According to PBE, ordered Cd0.2Zn0.8S0.8Te0.2 in R3m, No. 160 has an E_f of -0.65 eV per atom.
At the PBE level, the (010) surface of ordered Zr0.5Ti0.5WN in Amm2, No. 38 (10.6 Å slab) (remark: doubtful: the cells may differ in a second way, such as a distortion that only some of them made, so their differences needn't come from the stated change) shows a γ_surf of 2.21 J m⁻².
At the PET-OMat-S (machine-learned potential) level, a freestanding sheet of CuO4Sn3 (remark: doubtful: the cell and its end members may not have kept one structure) shows an E_mix (reference: SnO and CuO sheets of the same type) of 10.11 meV/atom.
At the PBEsol level, a copper dopant on a mercury site (Cu_Hg) (next to 3 Se and 1 Te) in ordered HgSe0.5Te0.5 in R3m, No. 160 (1 out of 14) shows a ΔE_sub of 0.45 eV.
At the PBE+D3(BJ) level, Hg substituting for In (site 4 of 4) in In2GaP2As in P3m1 (1 in 12) (remark: doubtful: it includes the strain energy of another functional's geometry) shows a ΔE_sub of 1.34 eV.
According to MACE-MPA-0 (machine-learned potential), a neutral silicon-on-cobalt antisite (Si_Co) in CaF2-type CoSi2 (Co-rich case, periodic cell with 24 atoms) has a ΔEf of 3.65 eV.
According to PBEsol, a (001)-oriented slab of Fe2MgO3 (around 13 angstroms thick, outermost iron swapped out for manganese) has an electron spin polarization in an energy window around EF of -55.48 %.
According to PBE, a neutral germanium-on-zirconium antisite (Ge_Zr) in ordered ZrGe0.5Si0.5O4 in P-4m2, No. 115 (24-atom cell, chemical potentials of the pure elements) has a ΔEf of 6.40 eV.
According to r2SCAN, the (010) surface of Cu5Ni in C2/m, No. 12 (5.4 Å slab) (remark: doubtful) has a DOS near EF (about ±0.2 eV) of 0.392 states/eV per atom.
At the PBE level, the (010) surface of AsClCuGa in Cc, No. 9 (3.9 Å slab) shows an EA of 3.45 eV.
At the PBE0 level, AsBi2O8V in C2, No. 5 shows a computed largest Eg near the Fermi energy of 4.352 eV and a computed gap between the highest occupied and lowest unoccupied levels of 4.352 eV.
According to PBEsol, the (110) surface of zinc-blende GaSb (4.3 Å slab) has a computed lowest direct bandgap of 1.249 eV. As measured, bulk GaSb (sphalerite, F-43m) has a band gap of 0.72 eV (at Γ).
At the r2SCAN level, a (100)-oriented slab of AlLi2O4V (ca. 10 Å thick, in the ordered crystal's own setting, outermost V sites occupied by Cr) shows a work function φ of 3.58 eV.
According to SevenNet-l3i5 (machine-learned potential), a neutral O interstitial in stishovite (SiO2) in P42/mnm (24-atom cell, Si-rich) has a ΔEf of 8.14 eV.
At the PBE level, a neutral oxygen-site vacancy (V_O) (site 3 of 4) in ordered Sn0.25Ge0.25Si0.5O2 in C2, No. 5 (24-site supercell) shows a computed largest Eg near the Fermi energy of 3.731 eV and a computed gap between the highest occupied and lowest unoccupied levels of 3.731 eV.
According to rigid-ion Morse (force field), ordered Ba3Si0.5Ge0.5O5 in I-42m, No. 121 has a Debye temperature from elastic constants of 316.8 K.
At the PBEsol level, the (110) surface of NbP in I41md, No. 109 (8.2 Å slab) shows a work function φ of 4.00 eV.
According to PET-MAD-S 1.6 (machine-learned potential), ordered PdPtGe0.5Si1.5 in Pm, No. 6 has a bulk elastic modulus of 156 GPa.
According to PBEsol, a neutral antimony-on-yttrium antisite (Sb_Y) in half-Heusler PtSbY (24-site supercell) has a mean outward relaxation of the nearest neighbours around the defect of -0.022 angstrom and a maximum change in position of a host atom of 0.043 angstrom.
At the r2SCAN level, the (0001) surface of α-quartz GeO2 (5.7 Å slab) shows an ionization potential (IP) of 8.45 eV.
At the PBEsol level, AlB2P3 in I-4m2, No. 119 shows a mh* (harmonic average over directions) of 0.307 m₀.
At the PBEsol level, GeO7ScSiY in P1, No. 1 shows an E_f of -2.99 eV per atom.
According to r2SCAN, Pt6S5SeTe6 in P31m, No. 157 (remark: doubtful: it includes the strain energy of another functional's geometry) has an E_f of -0.36 eV per atom.
According to rVV10, a phosphorus dopant on a sulfur site (P_S) in ordered W0.5Mo0.5STe in P-6m2, No. 187 (1 out of 8) has a computed gap between the highest occupied and lowest unoccupied levels of 0.000 eV and a computed largest Eg near the Fermi energy of 0.239 eV.